Computed values

CsRbIn₂O₄ in I-4
functional: HSE06+BSE
n_BSE(589 nm): 2.104

HfSeH₂ in Pmn2₁
functional: DFT-r2SCAN
volume per atom: 12.0 Å^3/atom